First-principles data

Task: estimate the MACE-MPA-0 (machine-learned potential) result for Al<sub>4</sub>SbAs<sub>3</sub> (P-43m, No. 215).
Answer: heat of formation -0.38 eV/atom

Task: estimate the r²SCAN result for a freestanding sheet of PbS.
Answer: ionization potential 4.63 eV

Task: estimate the RPBE result for MgZn<sub>3</sub>Sn<sub>2</sub>Si<sub>2</sub>O<sub>12</sub> (R3, No. 146).
Answer: electron effective mass 0.29 m0

Q: What does r2SCAN+D3(BJ) give for a P-for-S substitution (site 2 of 4) in WMoS<sub>2</sub>Se<sub>2</sub> (Pm, No. 6) (1 in 8)?
A: The unit cell dimension a is 5.623 Å, the length of lattice vector b is 3.247 Å, the c-axis lattice parameter is 12.54 Å, the mean dopant-site bond length (CN = 3) is 2.409 Å and the relative change in volume per atom is -0.647 %.

Q: What does Stillinger-Weber (force field) give for Cd<sub>4</sub>Se<sub>3</sub>S (P-43m, No. 215)?
A: The polycrystalline shear modulus in the Voigt-Reuss-Hill approximation is 33.47 GPa, the Young's modulus (Voigt–Reuss–Hill average) is 83.55 GPa and the excess enthalpy over a mechanical mixture of F-43m CdS and F-43m CdSe is 3.547 meV/atom.

Task: estimate the r²SCAN result for a Ge-for-B substitution (site 3 of 5) in GaB<sub>5</sub>P<sub>3</sub>As<sub>3</sub> (P3m1, No. 156) (1 in 15).
Answer: substitutional energy 1.74 eV

Q: What does GGA-PBEsol give for LiCaMg3B3N6 (R-3m)?
A: The highest Γ-point phonon frequency of the simulation cell is 1815 cm^-1.

Q: What does revPBE give for TaWMo2Si8 (Cmm2)?
A: The N(E) within ~0.4 eV of E<sub>F</sub> is 0.232 states/eV per atom.

Task: estimate the optB88-vdW result for Ta<sub>2</sub>NbC<sub>3</sub> (P-3m1, No. 164) (remark: doubtful: it includes the strain energy of another functional's geometry).
Answer: heat of formation -0.73 eV/atom

Q: What does r2SCAN+D3(BJ) give for the (110) surface of zinc-blende HgSe (F-43m) (10.9 Å film)?
A: The calculated electronic band gap is 0.54 eV.
Experimentally, bulk HgSe (F-43m) has a band gap of 0.0 eV (zero-gap material).

Q: What does GGA-PBE give for ZrWN<sub>2</sub> (11-20) (P-6m2, No. 187) (5.5 Å film)?
A: The N(E) within ~0.2 eV of E<sub>F</sub> is 0.204 states/eV per atom.

Q: What does r2SCAN+rVV10 give for AuCd-type MoPt (001) (9.8 Å film)?
A: The workfunction is 5.24 eV.